Simulation summary

We ran r²SCAN+rVV10 on the etch step *AlF + *NH + HF(g) + H2O(g) → *AlF-F + *NH-H + H2O(g) (HF splitting its H-F bond over AlF and NH, with H2O as the proton's relay) on AlN(10-10), with one F on each top Al and one H on each top N (0.93 nm² cell) and found that its d(Al–F) of the new bond in the product is 1.72 Å and its d(N–H) of the new bond in the product is 1.04 Å.
When the etch step *AlF3 + *O + HF(g) + HF(g) → *AlF3-F + *O-H + HF(g) (HF splitting its H-F bond over AlF3 and O, with a second HF as the proton's relay) on fluorinated α-Al2O3(0001), with 15.3 bridging F per nm² (1.37 nm² cell) is calculated with r²SCAN+rVV10 (remark: a surface atom is also pulled from its site), the bond length of the newly formed Al–F bond in the product state is 1.62 Å and the bond length of the newly formed O–H bond in the product state is 0.97 Å.